Simulation summary

r2SCAN gives Ca2HfO6Ti (#87) (+0.8% uniaxial strain along [100]) an energy difference ΔE with respect to the unstrained lattice of 0.474 meV per atom and a tension-positive uniaxial stress of 1.790 GPa.
PET-OMAD-S (machine-learned potential) predicts that La4PtSe3 (#65) (+0.5% uniaxial strain along [010]) has an energy difference ΔE with respect to the unstrained lattice of 0.184 meV per atom and a tension-positive uniaxial stress of 0.437 GPa.